| Formula | Space group | Theory | Remark | Formation energy [eV atom⁻¹] | expt. |
|---|---|---|---|---|---|
| calcium gallium oxide Ca3GaO | Pm-3m, cubic | optB88-vdW | - | -1.58 | - |
| AuC2N3 | Cmcm, orthorhombic | rev-vdW-DF2 | - | 0.38 | - |
| ZnBeSi2As4 | I-4, tetragonal | DFT-r2SCAN | - | -0.28 | - |
| β-ZrSi | Cmcm, orthorhombic | SOGGA | - | -1.09 | ZrSi (phase not stated): formation enthalpy = -35.3 kcal/mol (298 K) |
| ordered NaBa0.5Sr0.5P | P-4m2, tetragonal | r2SCAN+D3(BJ) | - | -0.96 | - |
| V3Se2 | I4/mmm | SCAN+rVV10 | - | -0.59 | - |
| ordered Hg0.5Zn0.5Se0.75Te0.25 | C2, monoclinic | DFT-PBEsol | - | -0.38 | - |
| ordered Ni2Ge0.5Si0.5 | P4/mmm, tetragonal | r2SCAN+rVV10 | - | -0.26 | - |
| Y-Co-Ni-In compound Y2CoNiIn4 | Amm2, orthorhombic | DFT-HSE06 | - | -0.39 | - |
| Ag6Ga | C2/m | r2SCAN+SOC | doubtful: it includes the strain energy of another functional's geometry | 0.01 | - |
| strontium lanthanum silver phosphide SrLaAg2P2 | P-3m1, trigonal | DFT (LDA) | doubtful: it includes the strain energy of another functional's geometry | -0.83 | - |
| InAlPBi | Pmc21, orthorhombic | optB88-vdW | - | -0.13 | - |
| LuSr2PO6 | Fm-3m, cubic | MS0 | - | -3.01 | - |
| ordered Pd3In1.5Ga0.5Hf | Cmmm, orthorhombic | SevenNet-0 (machine-learned potential) | - | -0.63 | - |
| LaLi4In | Cmmm | DFT-HSE06 | - | -0.19 | - |
| ordered LaRu2Si1.5Ge0.5N | Amm2, orthorhombic | BEEF-vdW | - | -0.78 | - |
| ordered Mg3Al0.5Ga0.5 | P4/mmm, tetragonal | LAK | - | -0.02 | - |
| Al3BN2P2 | P-4m2, tetragonal | LAK | - | -0.86 | - |
| La-Pt-Hg compound La2Pt2Hg | Immm, orthorhombic | SevenNet-0 (machine-learned potential) | doubtful: it relaxed to a cell whose proportions differ from the given one's by over 8% | -0.97 | - |
| nickel cobalt sulfide NiCoS2 | P-4m2, tetragonal | r2SCAN+rVV10 | - | -0.44 | - |
| KCl3 | R-3m | DFT-r2SCAN | - | -1.13 | - |
| Ag-Cu compound AgCu | I41/amd, tetragonal | DFT-r2SCAN | - | 0.13 | - |
| La2W4Pb2SiGeC2 | I4mm | LAK | doubtful: it includes the strain energy of another functional's geometry | 0.01 | - |
| Rb-Cd compound RbCd5 | P6/mmm, hexagonal | DFT-HSE06 | doubtful: it includes the strain energy of another functional's geometry | -0.04 | - |